Computed values

m-ZrO₂, pair made of Ta on the Zr site and Hf on the Zr site, charge 0, spin 1/2, about C1 symmetry, nucleus: Ta with 7 O at 2.01 to 2.24 Å, part of the defect and with the most spin / HSE06 hybrid DFT (remark: transition-metal guests' couplings missed their lab check; the orbital term is left out, and may be large; the isotropic part lacks core polarization; in a test radical the isotropic part was over 25% off the all-electron value) / ¹⁸¹Ta anisotropic hyperfine parameter b (A∥ = a + 2b) 79.5 MHz
HfZrO₄ (Pc, No. 7), pair made of Ta on the Hf site and La on the Zr site, polar orthorhombic phase, Hf and Zr in alternate (001) planes, charge -1, spin 1/2, about C1 symmetry, nucleus: Ta with 7 O at 1.93 to 2.30 Å, part of the defect and with the most spin / r²SCAN on HSE06 geometries (remark: transition-metal guests' couplings missed their lab check; the orbital term is left out, and may be large; the isotropic part lacks core polarization; in a test radical the isotropic part was over 25% off the all-electron value) / ¹⁸¹Ta anisotropic hyperfine parameter b (A∥ = a + 2b) -59.0 MHz
zinc-blende GaAs (F4̄3m, No. 216), Ta interstitial, charge +2, spin 3/2, about Td symmetry, nucleus: Ta with 4 Ga at 2.67 to 2.68 Å and 6 As at 2.84 Å, part of the defect and with the most spin / r²SCAN on HSE06 geometries (remark: transition-metal guests' couplings missed their lab check; the orbital term is left out, and may be large; the isotropic part lacks core polarization; in a test radical the isotropic part was over 25% off the all-electron value) / ¹⁸¹Ta anisotropic hyperfine parameter b (A∥ = a + 2b) 0.00 MHz
HfO₂ (Pca2₁, No. 29), pair made of Ta on the Hf site and Sr on the Hf site, charge -2, spin 1/2, about C1 symmetry, nucleus: Ta with 7 O at 1.90 to 2.30 Å, part of the defect and with the most spin / DD-PBE0 on HSE06 geometries (remark: transition-metal guests' couplings missed their lab check; the electron may be partly the host's own; the orbital term is left out, and may be large; the isotropic part lacks core polarization) / ¹⁸¹Ta anisotropic hyperfine parameter b (A∥ = a + 2b) -74.5 MHz